First-principles data

UZn2Ge2 (space group I4/mmm) by SevenNet-0 (machine-learned potential) => E_f -0.10 eV/atom